r2SCAN meta-GGA predicts that tetragonal Hf3Si in I4/mmm, no. 139 has an a-axis lattice constant of 4.130 Å, a length of lattice vector c of 9.140 Å, a density of 12.01 g cm⁻³, a mean NN distance of 2.920 Å and a minimum nearest-neighbour distance of 2.920 Å. DFT (PBEsol) predicts that the neutral N vacancy (site 1 of 7) in monoclinic Al8N7P in Cm, no. 8 (32-site supercell) has a computed E_gap (HOMO-LUMO) of 0.000 eV. SevenNet-l3i5 (machine-learned potential) gives monoclinic AuAsO3 in C2/m, no. 12 (remark: without LO-TO splitting) a highest Γ-point phonon frequency of 667 cm⁻¹. DFT-LDA predicts that orthorhombic CaNbIr2Zn in F222, no. 22 has a mean density of states in a window of roughly ±0.4 eV centred on E_F of 0.543 states/eV per atom. HSE06 hybrid DFT gives monoclinic Cd5ZnSeTe5 in Cm, no. 8 a computed largest gap near E_F of 1.292 eV and a computed E_gap (HOMO-LUMO) of 1.292 eV. DFT (PBEsol) predicts that BaAg2SiSe2Te2 in Fmm2 (remark: doubtful: the gap is so narrow that the bands may be inverted) has an electron effective mass of 0.14 m0. HSE06 hybrid DFT predicts that the (111) facet of cubic Ni6In2N in Fm-3m, no. 225 (slab thickness = 8.7 Å) has a computed E_gap of 0.00 eV. DFT (PBEsol) gives monoclinic La2Rh2Zn in C2/c, no. 15 a volume of 21.2 A^3/atom.